First-principles data

| formula | case | theory | remark | impurity segregation energy at its preferred segregation site, relative to its preferred site in bulk molybdenum (negative if bound) [eV] |
|---|---|---|---|---|
| Al solute at the Σ5 (210)[001] STGB in bcc Mo | 1.13 solute atoms per nm² | PBEsol | the same calculation in r2SCAN missed its lab check | -0.19 |